Calculated properties

an O vacancy with added H near the interface of amorphous La2O3 on amorphous SiO2, 0.5 Å into the amorphous La2O3 from interface 1
functional: HSE06
remark: one site in one model; the defect moves or rebonds away from this site; a lower state of another sort isn't counted; a lower structure may be missing; the passivant doesn't stay bonded at the defect; a nearby site is lower; includes a wider rearrangement of the stack; an unsure charge correction; not checked against measurements
energy to release H to an interstitial site 3.5 Å into amorphous SiO2, Fermi level at the VBM of amorphous La2O3: 0.60 eV